| crystal | symmetry | case | method | remark | result |
|---|---|---|---|---|---|
| SiBr₂ on the (110) surface of molybdenum | - | - | optB88-vdW//rev-vdW-DF2 | the same calculation in rev-vdW-DF2 missed its lab check; some starts fell apart, so it may be short-lived | Ead (negative = bound) -3.22 eV; E_f [HBr(g)/SiH₄(g)/H₂(g) reference] -3.49 eV |
| Si dangling bond back-bonded to two N and one O near the Si₂N₂O/Si(001) interface | - | 3.5 Å into the amorphous Si2N2O from interface 1, total charge 0, reaction: Si• + H2O → Si-OH + H | HSE06 hybrid DFT | one path at one site in one model; the released atom ends up bonded, not free; not checked against measurements | initial-state energy on the reaction path, measured from the bare neutral dangling bond and isolated H₂O 0.06 eV; energy of the transition state with respect to the neutral dangling bond plus free H₂O 1.23 eV; final-state energy relative to the isolated neutral dangling bond and gas-phase H₂O -0.01 eV |
| beta-Si3N4 | P63/m | B on Si's site, charge 0, spin 1/2, about Cs symmetry, nucleus: Si with 4 N at 1.73 to 1.74 Å, 3.41 Å from the atom with the most spin, mean of 4 alike | HSE06 hybrid DFT | the isotropic part lacks core polarization | ²⁹Si a_iso 3.77 MHz; ²⁹Si anisotropic hyperfine parameter b (with A∥ = a + 2b) -0.48 MHz |
| H-covered AlN(0001) surface | - | reaction GaCH3(g) + H* → GaH(CH3)* (insertion in a surface bond) at a surface Al atom, θ_H = 0.75 ML, cell area 1.00 nm² | transition-state theory on HSE06-D3(BJ)//r2SCAN+rVV10 | not checked against measurements; the saddle may be that of another motion | log10(k/s⁻¹) from the adsorbed state at 1100 °C 7.4; log10(k/s⁻¹) from the adsorbed state at 1350 °C 8.2; log10(k/s⁻¹) from the adsorbed state at 1600 °C 8.9 |
| metal-insulator-metal stack (amorphous Al₂O₃, TiN(001) electrodes) | - | mean line of the regular Al atoms 3 to 5.5 Å from the metal in the amorphous Al2O3 in a stack | r2SCAN ΔSCF | one small model of the interface; the stack has a lower, rebuilt form; the oxide's binding energies are probably too high | aluminum 2p photoelectron binding energy Eb below the Fermi level, calibrated to one experimental reference line 76.13 eV |
| bare Co(0001) | - | reaction BuPO3H2 → O2P(OH)Bu* + H* (by O-H scission; BuPO3H2 = butylphosphonic acid), 1.47 nm² cell | RPBE//r2SCAN+rVV10 | not checked against measurements | reaction energy with the products still adsorbed and the surface annealed, referenced to the separated reactants -0.41 eV |
| solid Y(C5HMe4)3 (C5HMe4 has SMILES Cc1c(C)c(C)[cH-]c1C) | - | molecular crystal, space group R3̄, Z = 2 in the primitive cell | PBE0-D4//rev-vdW-DF2 | the same calculation in rev-vdW-DF2 missed its lab check on differences between like compounds; melting and decomposition are ignored; this method overstates metal-organics' vapor pressures, on average over tenfold | log₁₀(P_sat/Pa) at 25 °C -3.4; log₁₀(P_sat/Pa) at 200 °C 4.2; log₁₀(P_sat/Pa) at 250 °C 5.4; log₁₀(P_sat/Pa) at 300 °C 6.4; sublimation temperature T_sub at a vapour pressure of 1 mmHg 408 K |
| clean W(110) | - | C atom (bonded to 3 H and O; one of 4 alike) of intact adsorbed Hf(OMe)4, surface concentration Γ = 0.88 nm⁻² | r2SCAN on r2SCAN+rVV10 geometries | - | Bader charge on C in the ground state 0.45 e; Bader charge of C with the core hole (hole charge included) -0.62 e; change in adsorbate Bader electron population from the ground state to the core-hole state (overestimates electron transfer) 0.53; spread of initial-state C 1s binding-energy shifts over like sites (maximum minus minimum) 0.44 eV |